Calculated properties

Within r2SCAN+SOC, the BaPdZn2 (001) surface (space group Cmcm, orthorhombic) (film 11.3 angstroms in thickness) is found to have a DOS within ~0.2 eV of EF of 0.464 states/eV per atom.

the SrSb2 (010) surface (space group P2_1/m, monoclinic) (film 8.7 angstroms in thickness) was studied in HSE, where its DOS within ~0.2 eV of EF equals 0.199 states/eV per atom.

the SrIrRh2Ga4 (10-10) surface (space group R-3m, rhombohedral) (film 6.1 angstroms in thickness) was studied in r2SCAN+SOC, where its DOS within ~0.2 eV of EF equals 0.549 states/eV per atom.

Within vdW-DF-cx, a film with its surfaces parallel to the (001) planes of LaRuIn4 (approximately 15 Å thick, indexed in the unit cell of the ordered structure) (remark: doubtful: the average over energy may be far from the value at the Fermi level itself, and can even change the other way) is found to have a DOS within ~0.2 eV of EF of 0.532 states/eV per atom.

the NbW2Mo4 (110) surface (space group Fmmm, orthorhombic) (film 3.9 angstroms in thickness) was studied in HSE, where its DOS within ~0.2 eV of EF equals 0.638 states/eV per atom.

the Ca2Pt2In (100) surface (space group C2/c, monoclinic) (film 14.5 angstroms in thickness) was studied in r2SCAN+SOC, where its DOS within ~0.2 eV of EF equals 0.465 states/eV per atom.

Within HSE, Ti2PtAl3 (space group Cmmm, orthorhombic) is found to have a DOS within ~0.2 eV of EF of 0.347 states/eV per atom.

the Ti4AlSiC2 (11-20) surface (space group P-6m2, hexagonal) (film 6.1 angstroms in thickness) was studied in r²SCAN, where its DOS within ~0.2 eV of EF equals 0.634 states/eV per atom.

the Ti3GaN (101) surface (space group P4/mbm, tetragonal) (film 13.5 angstroms in thickness) was studied in GGA-PBEsol, where its DOS within ~0.2 eV of EF equals 0.875 states/eV per atom.

the SrPd2In (10-10) surface (space group P6_3/mmc, hexagonal) (film 7.9 angstroms in thickness) was studied in r2SCAN+SOC (remark: doubtful), where its DOS within ~0.2 eV of EF equals 0.509 states/eV per atom.

The (001) surface of Sr2Pd2In3 (space group C2/m) (20.9 Å film) was studied in r2SCAN+D3(BJ)-ATM, where its DOS within ~0.2 eV of EF equals 0.489 states/eV per atom.

the Ba4Zn2In (0001) surface (space group R-3m, rhombohedral) (film 9.3 angstroms in thickness) was studied in r²SCAN, where its DOS within ~0.2 eV of EF equals 0.858 states/eV per atom.

Within r2SCAN+SOC, La2ScZn (space group P4mm, tetragonal) is found to have a DOS within ~0.2 eV of EF of 1.174 states/eV per atom and a ⟨vF⟩ of 2.918 10⁵ m/s.

La4Cu2O (space group I4/mmm) was studied in r2SCAN+rVV10, where its DOS within ~0.2 eV of EF equals 0.803 states/eV per atom.

Within GGA-PBEsol, the Pt5Zn (101) surface (space group P4/mmm, tetragonal) (film 10.7 angstroms in thickness) (remark: doubtful) is found to have a DOS within ~0.2 eV of EF of 1.220 states/eV per atom.

NbRu3Ge2 (space group P4/mmm, tetragonal) was studied in r2SCAN+D3(BJ)+SOC, where its DOS within ~0.2 eV of EF equals 0.541 states/eV per atom.

Within LDA, the (001) surface of HfMoGe (space group Pnma) (12.4 Å film) is found to have a DOS within ~0.2 eV of EF of 0.538 states/eV per atom.

Within GGA-PBEsol, the Sr2Cu2CoO2Se2 (100) surface (space group I4/mmm, tetragonal) (film 5.8 angstroms in thickness) is found to have a DOS within ~0.2 eV of EF of 0.368 states/eV per atom, a DOS spin polarization near EF of -48.45 % and a maximum site-projected spin moment of 2.019 Bohr magnetons.

the TiTaNbRu3 (110) surface (space group P4mm, tetragonal) (film 8.6 angstroms in thickness) was studied in GGA-PBEsol (remark: doubtful), where its DOS within ~0.2 eV of EF equals 0.876 states/eV per atom.

Within GGA-PBEsol, a film with its surfaces parallel to the (100) planes of TaNb8 (thickness of about 10 Å, with substitution of the outermost Nb by Hf) is found to have a DOS within ~0.2 eV of EF of 1.235 states/eV per atom.

GdLa2O3 (space group P-3m1, trigonal) was studied in HSE, where its DOS within ~0.2 eV of EF equals 0.383 states/eV per atom, its DOS spin polarization near EF equals -1.42 % and its maximum site-projected spin moment equals 6.991 Bohr magnetons.

the Ta2Cr (001) surface (space group I4/mmm, tetragonal) (film 4.8 angstroms in thickness) was studied in HISS, where its DOS within ~0.2 eV of EF equals 0.511 states/eV per atom.

the Zr2IrZn (100) surface (space group P2_1/m, monoclinic) (film 10.1 angstroms in thickness) was studied in r²SCAN, where its DOS within ~0.2 eV of EF equals 0.767 states/eV per atom.

the Au4GaSnSb2 (100) surface (space group I4/mmm, tetragonal) (film 8.4 angstroms in thickness) was studied in r²SCAN, where its DOS within ~0.2 eV of EF equals 0.454 states/eV per atom.